First-principles data

Compound, Functional, Remark, Result
Lu(0001) [P63/mmc] on a ZrTe2(0001) [P-3m1] substrate, r2SCAN+rVV10, -, work of separation 1.87 J/m²; shortest distance across 2.90 Å; contact potential -1.47 eV
Cmme Pb2OClF(111) on P-3m1 CaCd2As2(0001), r2SCAN+rVV10, -, work of separation 0.512 J/m²; shortest distance across 2.31 Å; interface dipole -0.875 eV
Al(100) [Fm-3m] on a BiOI(001) [P4/nmm] substrate, r2SCAN+rVV10, this method failed a lab check: work of separation, work of separation 0.265 J/m²
Ba3P2O8(0001) [R-3m] on a Ge(100) [Fd-3m] substrate, r2SCAN+rVV10, -, work of separation 0.341 J/m²; shortest distance across 2.00 Å; interface dipole -2.13 eV
Cu(111) [Fm-3m] on an AuI(001) [P42/ncm] substrate, r2SCAN+rVV10, this method failed a lab check: work of separation, work of separation 0.526 J/m²
P63/mmc Re(0001) on P-62m CaAgP(10-10), r2SCAN+rVV10, this method failed a lab check: work of separation, work of separation 2.87 J/m²
Sb(0001) on LaAlO3(11−20) (rhombohedral perovskite structure), r2SCAN+rVV10, this method failed a lab check: a work of adhesion's change between two substrates, work of separation 0.400 J/m²; work of adhesion (at most twice the metal's surface energy) 0.396 J/m²
CuBS2(110) [I-42d] on a CuAlTe2(103) [I-42d] substrate, r2SCAN+rVV10, -, work of separation 0.339 J/m²; shortest distance across 2.30 Å; interface dipole -0.0442 eV
"PtAl(100) [P213] on a ZrO2(100) [P42/nmc] substrate, lattice match 2", r2SCAN+rVV10, this method failed a lab check: work of separation, work of separation 1.70 J/m²
BaSnO3(110) [Pm-3m] on a BP(110) [F-43m] substrate, r2SCAN+rVV10, -, work of separation 2.32 J/m²; shortest distance across 1.44 Å; interface dipole -1.46 eV
P63/mmc BN(0001) on I4/mmm BaO2(110), r2SCAN+rVV10, -, work of separation 0.424 J/m²; shortest distance across 2.89 Å; interface dipole 0.227 eV
Hf-terminated orthorhombic perovskite-type SrHfO3(101) with a TiN(001) overlayer, r2SCAN+rVV10, this method failed a lab check: a work of adhesion's change between two substrates, work of separation 2.52 J/m²; work of adhesion (at most twice the metal's surface energy) 2.52 J/m²
MnPt(001) [P4/mmm] on a SiS2(010) [Ibam] substrate, r2SCAN+rVV10, this method failed a lab check: work of separation, work of separation 1.11 J/m²
Au(111) [Fm-3m] on a CsCuO(110) [Cmcm] substrate, r2SCAN+rVV10, this method failed a lab check: work of separation, work of separation 0.539 J/m²
BeSe(110) [F-43m] on a Tm2O3(110) [Ia-3] substrate, r2SCAN+rVV10, -, work of separation 1.92 J/m²; shortest distance across 1.54 Å; interface dipole 2.96 eV
KF(100) [Fm-3m] on a CdCN2(01-12) [R-3m] substrate, r2SCAN+rVV10, -, work of separation 0.363 J/m²; shortest distance across 2.32 Å; interface dipole -0.954 eV